Computed values

Compound & Symmetry & System & Method & Result & expt. \\
\hline
CaAuAs & I4$_1$md, No. 109 & - & DFT (r2SCAN) & density ρ 7.495 g/cm3; mean nearest-neighbor separation 2.752 Å; a 4.241 Å; lattice constant c 15.37 Å; smallest separation between any gold atom and another atom 2.503 Å & - \\
Sr8RuRhO12 & R-3 & - & DFT (r2SCAN) & density ρ 5.570 g/cm3; mean nearest-neighbor separation 2.226 Å; a 9.743 Å; lattice constant c 11.93 Å; average Rh-site bond length (6 nearest neighbors) 2.111 Å & - \\
MgAgAlSe3 & Cm & Cm order with 57% unlike pairs & hybrid DFT (HSE06) & density ρ 4.286 g/cm3; mean nearest-neighbor separation 2.430 Å; a 7.129 Å; unit-cell parameter b 12.53 Å; lattice constant c 7.217 Å; conventional unit cell angle β 107.8 degrees & - \\
Ti$_2$PtS$_6$ & P$\bar{3}$m1, No. 164 & - & r2SCAN+D3(BJ) & density ρ 4.659 g/cm3; mean nearest-neighbor separation 2.409 Å; a 3.456 Å; lattice constant c 16.64 Å; average Ti-site bond length (6 nearest neighbors) 2.429 Å & - \\
Ba$_3$GaO & Pm$\bar{3}$m, No. 221 & - & DFT (r2SCAN) & density ρ 5.172 g/cm3; mean nearest-neighbor separation 2.938 Å; a 5.426 Å; average Ga-site bond length (12 nearest neighbors) 3.837 Å & - \\
NaBeSb & P4/nmm, No. 129 & - & hybrid DFT (HSE06) & density ρ 4.003 g/cm3; mean nearest-neighbor separation 2.752 Å; a 4.185 Å; lattice constant c 7.281 Å; average Sb-site bond length (4 nearest neighbors) 2.554 Å & NaBeSb (Ni2In type, P63/mmc): density 3.71 g/cm³ (directly measured density) \\
LaPbHfAs3 & P21/m & - & DFT (PBEsol) & density ρ 8.723 g/cm3; mean nearest-neighbor separation 2.741 Å; a 8.002 Å; unit-cell parameter b 3.931 Å; lattice constant c 9.591 Å; conventional unit cell angle β 109.0 degrees & - \\
CaCuZn$_2$Se$_4$ & I$\bar{4}$2m, No. 121 & - & DFT (r2SCAN) & density ρ 4.581 g/cm3; mean nearest-neighbor separation 2.479 Å; a 5.766 Å; lattice constant c 12.00 Å; average Ca-site bond length (4 nearest neighbors) 2.815 Å & - \\
Be$_2$Hg$_6$S$_5$Se$_3$ & P3m1, No. 156 & - & DFT (r2SCAN) & density ρ 6.937 g/cm3; mean nearest-neighbor separation 2.401 Å; a 4.048 Å; lattice constant c 27.30 Å; average Be-site bond length (4 nearest neighbors) 2.320 Å & - \\
MoFeIrSi & R3m & - & DFT (PBEsol) & density ρ 11.92 g/cm3; mean nearest-neighbor separation 2.549 Å; a 4.186 Å; lattice constant c 10.25 Å; average Si-site bond length (8 nearest neighbors) 2.563 Å & - \\
VReFe4 & F-43m & +2% biaxial strain in the (001) plane & DFT (PBEsol) & density ρ 11.04 g/cm3; mean nearest-neighbor separation 2.407 Å; shortest Re–X distance (X in the first shell) 2.661 Å; longest center-to-vertex distance in the Re coordination polyhedron 2.824 Å; perpendicular strain ε$_⊥$ along the (001) normal -1.710 % & - \\
PtTi & P2$_1$3, No. 198 & - & DFT (r2SCAN) & density ρ 12.51 g/cm3; mean nearest-neighbor separation 2.630 Å; a 5.053 Å; average Ti-site bond length (7 nearest neighbors) 2.701 Å & - \\
KSrP & P4/nmm, No. 129 & - & hybrid DFT (HSE06) & density ρ 2.424 g/cm3; mean nearest-neighbor separation 3.077 Å; a 5.348 Å; lattice constant c 7.554 Å; average P-site bond length (5 nearest neighbors) 3.060 Å & - \\
CdCo2AsP & I4mm & - & DFT (PBEsol) & density ρ 7.940 g/cm3; mean nearest-neighbor separation 2.363 Å; a 3.951 Å; lattice constant c 9.009 Å; average Cd-site bond length (16 nearest neighbors) 3.012 Å & - \\
HfMn$_2$Ga$_4$ & Immm, No. 71 & - & DFT (PBEsol) & density ρ 8.976 g/cm3; mean nearest-neighbor separation 2.517 Å; a 2.952 Å; unit-cell parameter b 4.100 Å; lattice constant c 17.34 Å; average Mn-site bond length (7 nearest neighbors) 2.592 Å & - \\
PbGe9 & I-4m2 & - & DFT (r2SCAN) & density ρ 5.840 g/cm3; mean nearest-neighbor separation 2.496 Å; a 4.097 Å; lattice constant c 29.17 Å; average Pb-site bond length (4 nearest neighbors) 2.666 Å & - \\
Mn$_2$Co$_3$Ni$_5$ & P4/mmm, No. 123 & - & DFT (PBEsol) & density ρ 9.189 g/cm3; mean nearest-neighbor separation 2.425 Å; a 2.425 Å; lattice constant c 17.83 Å; average Co-site bond length (12 nearest neighbors) 2.454 Å & - \\
Zr3S2Se2Te2 & P3m1 & - & r2SCAN+D3(BJ) & density ρ 5.172 g/cm3; mean nearest-neighbor separation 2.738 Å; a 3.707 Å; average Zr-site bond length (6 nearest neighbors) 2.739 Å & - \\
Ta$_2$IrAl$_5$ & C2/m, No. 12 & - & DFT (r2SCAN) & density ρ 9.083 g/cm3; mean nearest-neighbor separation 2.760 Å; a 9.780 Å; unit-cell parameter b 5.613 Å; lattice constant c 5.521 Å; conventional unit cell angle β 123.8 degrees & - \\
CoNi$_3$Ag$_4$ & R3m, No. 160 & - & DFT (r2SCAN) & density ρ 9.814 g/cm3; mean nearest-neighbor separation 2.625 Å; a 2.712 Å; lattice constant c 53.12 Å; average Ag-site bond length (12 nearest neighbors) 2.747 Å & - \\
Fe$_7$Co$_5$PtNi & P4mm, No. 99 & - & DFT (PBEsol) & density ρ 9.844 g/cm3; mean nearest-neighbor separation 2.433 Å; a 2.734 Å; lattice constant c 21.19 Å; average Pt-site bond length (12 nearest neighbors) 2.682 Å & - \\
ZrIrAs & P$\bar{4}$3m, No. 215 & - & DFT (r2SCAN) & density ρ 9.883 g/cm3; mean nearest-neighbor separation 2.692 Å; a 6.222 Å & - \\
AuAg$_2$Sb$_4$ & C2/m, No. 12 & - & DFT (PBEsol) & density ρ 9.066 g/cm3; mean nearest-neighbor separation 2.847 Å; a 13.19 Å; unit-cell parameter b 4.409 Å; lattice constant c 6.108 Å; conventional unit cell angle β 111.8 degrees & - \\
Re$_3$Se$_2$Te$_4$ & P3m1, No. 156 & - & r2SCAN+D3(BJ) & density ρ 9.056 g/cm3; mean nearest-neighbor separation 2.628 Å; a 3.575 Å; lattice constant c 20.33 Å; average Re-site bond length (6 nearest neighbors) 2.629 Å & - \\